Calculated properties

r²SCAN+rVV10 gives monoclinic LiBiI4 (P2/m) a dE_g/dP of -75.5 meV/GPa, a calculated volume deformation potential of the band gap a_V of 1.08 eV, a calculated logarithmic volume derivative of the minimum direct bandgap of -0.60 eV and a bulk modulus B of 14.4 GPa.
DFT (r2SCAN) gives orthorhombic Mg6Ga5Bi (Cmmm) (remark: metallic, and in good metals electrons carry most of the heat) a Pugh's ratio B/G of 3.37, a longitudinal elastic wave velocity (v_l) of 3.81 km/s, a v_t of 1.76 km/s, an average sound speed v_avg of 1.98 km/s, a Debye temperature of 217 K and a κ_ph,min of 0.55 W/mK.
DFT (r2SCAN) gives fluorite-type ZrH2 an ε_2 at 0.5 eV excluding the intraband (Drude) term of 37, an ε_2 at 0.75 eV excluding the intraband (Drude) term of 33, an ε_2 at 1 eV excluding the intraband (Drude) term of 28, an ε_2 at 1.25 eV excluding the intraband (Drude) term of 26, an ε_2 at 1.5 eV excluding the intraband (Drude) term of 25 and an ε_2 at 2 eV excluding the intraband (Drude) term of 18.
DFT (r2SCAN) predicts that tetragonal MgRh2Sn (P4/mmm) has an ε_2 at 3 eV excluding the intraband (Drude) term of 11 and an ε_2 at 5 eV excluding the intraband (Drude) term of 6.9.